Simulation summary

compound	space group	case	functional	remark	result
diamond cubic silicon	#227	N substitutional paired with a Bi substitutional, charge 0, atom: N with 3 Si at 1.84 Å, part of the defect	HSE06 ΔSCF on r²SCAN geometries	such values missed their lab check; one k-point can split like atoms by about 0.3 eV	N 1s XPS chemical shift vs. N on the Si site (q = -1) 0.40 eV
pristine (1̄11) facet of m-ZrO₂	-	N atom (bonded to 2 C and Si, and to Zr of the surface; one of 2 alike) of intact adsorbed SiMe2(NMe2)2, adsorption density 0.75 nm⁻²	HSE06 ΔSCF on r²SCAN+rVV10 geometries	not checked against measurements	N 1s core-level binding energy minus that of N bonded to 2 C and one Si in SiMe2(NMe2)2(g) 0.88 eV
uncovered (111) face of CoSi₂ with a terminal silicon–cobalt–silicon trilayer	-	N atom (bonded to H, and to 3 Si of the surface) of intact adsorbed NH, adsorption density 0.91 nm⁻²	r²SCAN ΔSCF on r²SCAN+rVV10 geometries	not checked against measurements; a bond of the surface opens	ΔEB(N 1s) relative to N bound to 3 H in NH₃(g), with the adsorbate-free work function φ added to the Fermi-referenced EB -2.05 eV; initial-state (IS) shift of the N 1s core-electron binding energy from that of N attached to 3 H in gaseous NH₃, corrected by adding the adsorbate-free surface's work function 2.89 eV; final-state (FS) term of the N 1s CLS (ref. N bound to 3 H in NH₃ gas, adsorbate-free surface WF added) -4.94 eV
dried amorphous SiO2, with strained, exposed Si and 1.4 free OH per nm²	-	N atom (in C4H12NSi; bonded to 2 C and Si; accepting an H bond from O) of reacted SiH2(NEt2)2 (split into C4H12NSi (on O) and C4H10N (on Si)), coverage 0.69 per nm²	PBEsol ΔSCF on r²SCAN+rVV10 geometries	not checked against measurements; one small patch, and a learned potential made the glass; the surface is metastable, as it has a lower form; other products may be lower	core-level N 1s binding-energy shift (relative to N bonded to 2 C and Si in gaseous SiH2(NEt2)2) 0.63 eV